According to rev-vdW-DF2, atomic P adsorbed on stepped Rh(211) (P at 1.4 at./nm², strongest binding site) has a maximum atomic displacement d_max in the host of 0.15 Å and a deformation energy E_def of the host lattice of 0.16 eV.
According to r²SCAN, O-vacancy defect near the interface between HfO2 and GaN(0001) (N-face (000-1) GaN/a-HfO2 interface 2, site 3.9 Å into the HfO2, bonded to 4 Hf) (remark: one site in one model; a metastable level in HSE06; the same calculation in HSE06 missed its lab check) has a thermodynamic charge-state transition energy (+1/0) from the valence band top of GaN of 2.16 eV.
At the r²SCAN level, an O atom (bonded to 1 In and 3 Zn; 2.62 Å from the defect) (the lower in coupling of 2 such) at an O vacancy with one H 2.7 Å away (charge -1; as H on metal; the missing O was bonded to 4 Zn; the metals nearest to the vacant site are Zn at 1.6 Å, Zn at 1.7 Å, Zn at 1.7 Å, Zn at 2.8 Å and Zn at 3.1 Å) in amorphous In-Zn oxide (In:Zn = 1:5) (remark: such values missed their lab check; a learned potential made the glass; metals trap two of the electrons, and in HSE06 such forms are almost never as stable as charge +1) shows a ¹⁷O quadrupolar coupling constant C_Q of 1.05 MHz and an asymmetry ηQ of the quadrupole coupling tensor of 0.71.
According to rev-vdW-DF2, O* on Mo(110) at an acac* precoverage of 2.3 nm⁻² (1.75 nm² cell, acac: acetylacetonate) (remark: the layer has a lower arrangement that the search missed) has an adsorbate net charge from Bader charge analysis of -1.09 e, a work function change upon adsorption, ΔΦ of -0.06 eV and a maximum harmonic vibrational wavenumber of the adsorbate of 489 cm^-1.
According to DD-r²SCAN, an interstitial F atom complexed with a S dopant on a C site in 4H-silicon carbide (ground-state structure at each charge state q) (remark: not checked against measurements) has an E(−1/0) - E_VBM of 3.26 eV, a dε(0/-1)/dP, referenced to the VBM of 5 meV/GPa and a ∂(E_CBM − ε(0/-1))/∂P of -2 meV/GPa.
At the transition-state theory on RPBE with r²SCAN+rVV10's prefactor level, a lone Mn ad-atom on Zn(0001) (remark: the same calculation in r2SCAN+rVV10 missed its lab check on barriers; the search for paths was incomplete; a saddle lies slightly off the traced path; functionals disagree on its spin; the prefactor is assumed, and may be tenfold off) shows an exchange rate per path with a surface atom at 25 °C of 11000 s⁻¹, an exchange rate per path with a surface atom at 100 °C of 460000 s⁻¹, an exchange rate per path with a surface atom at 250 °C of 3.5e+07 s⁻¹ and an exchange rate per path with a surface atom at 400 °C of 3.8e+08 s⁻¹.
At the HISS level, the molecular O2 interstitial defect in amorphous InGaO (In/Ga = 1/5) (next to a void, where at charge 0 it settles as triplet-state O2, both O atoms lacking metal bonds, Fermi level at the bottom of the conduction band, O2 gas as the reference state) (remark: a learned potential made the glass; not checked against measurements, and a related check on crystals missed; without dispersion; one site in one model) shows a ΔEf (charge 0) of 0.63 eV, a ΔEf (charge -1) of -1.03 eV and a ΔEf (charge -2) of -2.02 eV.
At the HSE level, a Pt dopant on a Ga site in zinc-blende gallium arsenide (charge 0, spin 3/2, about Td symmetry, nucleus: Pt with 4 As at 2.44 Å, part of the defect and with the most spin) (remark: transition-metal guests' couplings missed their lab check; the ground state is unsure; much of the isotropic part may be the PAW potential's error; the orbital term is left out, and may be large) shows an isotropic ¹⁹⁵Pt hyperfine coupling constant A_iso of -479 MHz.
According to r²SCAN ΔSCF on HSE06+D3(BJ) geometries, an added F atom (bonded to 1 Hf at 1.91 Å; 1.5 Å into the amorphous HfO2 from the interface) at an O dangling bond (backed by one Hf) with F in place of the O (charge 0; 1.5 Å into the amorphous HfO2 from the interface) in a stack of a-HfO2/ML-WS2 (remark: atoms' shifts narrowly missed their lab check; one small model of the interface) has a F 1s binding energy referenced to the valence band maximum of monolayer WS2, single-line calibrated of 682.84 eV.
At the HSE06 on r²SCAN geometries level, an In atom (with a share of the trapped electrons; neighbours O at 2.05, 2.21, 2.36 and 2.43 Å; nearest metal Ga at 2.70 Å; 1.79 Å from the defect) at an O vacancy holding one H (charge -1; as H on metal; the missing O was bonded to 3 In and 1 Ga; nearest metals In at 1.8 Å, Ga at 1.9 Å, In at 2.4 Å, In at 2.8 Å and In at 3.4 Å) in amorphous In-Ga-Zn oxide (In:Ga:Zn = 10:1:1) (remark: such values missed their lab check, which had only other elements; a learned potential made the glass; it may ionize in a larger cell; metals trap two of the electrons, and in HSE06 such forms are almost never as stable as charge +1; the sign means little, as η is near 1) shows a ¹¹⁵In C_Q of -350 MHz and an asymmetry ηQ of the quadrupole coupling tensor of 0.87.
At the r²SCAN on r²SCAN+rVV10 geometries level, one Kr atom in silicon (amorphous, hydrogenated, 10 at.% H, cell formula H12Si108) (site of lowest insertion energy in one supercell, nearest atom of the unperturbed glass 2.57 Å from its center, tightest contact Kr–H 2.68 Å) (remark: not checked against measurements; a learned potential made the glass) shows a ΔE_sol (free gas → dissolved state, negative if exothermic) of 0.05 eV.
At the DD-PBE0 on HSE06 geometries level, a Rh dopant on a Sn site in rutile tin dioxide (charge 0, spin 1/2, about D2h symmetry, nucleus: Rh with 6 O at 1.97 to 2.01 Å, part of the defect and with the most spin) (remark: transition-metal guests' couplings missed their lab check; the orbital term is left out, and may be large) shows an A_iso(¹⁰³Rh) of 42.3 MHz and an anisotropic ¹⁰³Rh hyperfine constant b (A∥ = a + 2b) of 23.5 MHz.